First-principles data

DFT (PBEsol) gives Ba2SiO4 (010) (P21/m, No. 11) (t_film = 8.5 Å) a conduction band minimum below the vacuum level of 1.82 eV.
r2SCAN meta-GGA gives a neutral vacant indium site (VIn) in ordered In0.8Ga0.2P (I-4, No. 82) (supercell of 30 atoms) an average displacement of first-nearest-neighbor atoms away from the defect site of -0.057 Å and a maximum host-atom displacement of 0.317 Å.
r2SCAN meta-GGA gives HfPtGe (10-10) (P-62m, No. 189) (t_film = 11.6 Å) an average DOS within approximately ±0.2 eV of the Fermi level of 0.611 states/eV per atom.
r2SCAN meta-GGA gives Zn2SnO4 (110) (Cmmm, No. 65) (t_film = 4.8 Å) an ionization potential (IP) of 6.31 eV. As measured, Zn2SnO4 (Fd-3m) has an ionisation energy of 7.94 eV.
SCAN+rVV10 predicts that a (10-10) film of Hf6Sn2Ge (~13 Å thick, indexed on the ordered crystal's axes) has a WF of 4.12 eV.
MVS predicts that CeYAg4In2 (P4/mmm) has a magnetic moment of 0.14 μ_B/atom.
HSE06 hybrid DFT gives Ba2Sr7 (10-11) (P-3m1, No. 164) (t_film = 10.5 Å) (remark: doubtful: it includes the strain energy of another functional's geometry) a surface formation energy of 0.35 J/m^2.
r2SCAN+D3(BJ)-ATM gives Mg4Ag5Sn (110) (P4/mmm, No. 123) (t_film = 9.6 Å) a surface formation energy of 0.89 J/m^2.
HSE06 hybrid DFT predicts that a neutral vacant gallium site (VGa) (site 2 of 8) in ordered GaAs0.875Sb0.125 (Pm, No. 6) (supercell of 32 atoms) (remark: doubtful: the moment doesn't fit the electron count, so bands are partly filled on this k-mesh) has a calculated maximum bandgap in the neighbourhood of the Fermi energy of 0.597 eV, a calculated energy of the lowest unoccupied state relative to the highest occupied state of 0.000 eV, a total spin magnetic moment of the cell of 1.5 μB and a largest on-site spin moment of 0.234 μB.
r2SCAN meta-GGA gives nickel at the palladium position (NiPd) in Sc3Pd2Zn7 (C2/m, No. 12) (substitution level 1/6) an average DOS within approximately ±0.4 eV of the Fermi level of 0.698 states/eV per atom.
MACE-MPA-0 (machine-learned potential) predicts that Sc6ZnAl5 (Cmmm, No. 65) has an average volume per atom of 19.4 Å³ per atom.
HSE06 hybrid DFT predicts that neutral hafnium on the nickel site (HfNi) in Hf2RhNiCu2Al2 (P-4m2, No. 115) (supercell of 32 atoms) has an average DOS within approximately ±0.4 eV of the Fermi level of 0.468 states/eV per atom.